First-principles data

* bixbyite In2O3 in Ia-3, Ga on In's site next to Mo on In's site, charge +1, spin 1, on the In site with 6 O at a mean 2.18 Å and the In site with 6 O at a mean 2.19 Å, about C1 symmetry, nucleus: In with 6 O at 2.11 to 2.28 Å, 3.38 Å from the atom with the most spin: DFT-HSE06 (remark: the isotropic part lacks core polarization) indium-115 isotropic HFC constant 70.5 MHz, b(¹¹⁵In) (A∥ = a + 2b) 1.15 MHz